Calculated properties

We ran r2SCAN on Ca3Al2Si2 (C2/m) and found that its unit-cell parameter a is 6.109 Å, its lattice parameter b is 18.46 Å and its lattice parameter c is 4.082 Å.
When Ag substituting for Au in BaScAuS3 (Cmcm) (1 in 6) is calculated with r2SCAN, the unit-cell parameter a is 3.994 Å, the lattice parameter b is 13.65 Å, the lattice parameter c is 10.08 Å, the average nearest-neighbor distance at the 4-coordinate dopant site is 2.480 Å and the ΔV_atom/V_atom is 0.093 %.